{"formula": "a single Mo adatom on Cu(111) with Mo in a quarter of its top layer", "xc": "GGA-PBEsol", "remark": "functionals disagree on its spin; the added element's arrangement is assumed", "distance to the nearest Mo atom (at its lowest site) [Å]": 2.07, "height above the clean surface's outermost atom (at its lowest site) [Å]": 1.69, "Bader charge (at its lowest site) [e]": 0.31, "magnitude of its Hirshfeld spin moment (at its lowest site) [μB]": 0.08}
{"formula": "isolated Ag adatom on Mo(211)", "xc": "r2SCAN+rVV10", "remark": "the slab's magnetism may be an artefact", "distance to the nearest Mo atom (at its lowest site) [Å]": 2.72, "height above the clean surface's outermost atom (at its lowest site) [Å]": 1.48, "Bader charge (at its lowest site) [e]": -0.35, "magnitude of its Hirshfeld spin moment (at its lowest site) [μB]": 0.01}
{"formula": "single N adatom on one-layer MoTe₂", "xc": "r2SCAN+rVV10", "remark": "the adatom is metastable, as it's lower once it enters or rearranges the surface", "distance to the nearest Mo atom (at its lowest site) [Å]": 2.09, "height above the clean surface's outermost atom (at its lowest site) [Å]": -1.79, "Bader charge (at its lowest site) [e]": -1.12, "magnitude of its Hirshfeld spin moment (at its lowest site) [μB]": 0.57}